First-principles data

Q: What does r2SCAN+rVV10 give for Ag1 Cu1 Te3 Th1 (Cmcm, no. 63)?
A: The mass per unit volume is 8.26 g/cm^3, the energy relative to competing phases is 69 meV/atom and the atomisation energy per atom is 4.23 eV/atom.

Task: estimate the r2SCAN result for Ca1 H4 Pd2 Sr1 (P4mm, no. 99).
Answer: electrical resistivity due to phonon scattering at 300 K in the direction of highest conductivity, calculated with r²SCAN 6.95 μΩ cm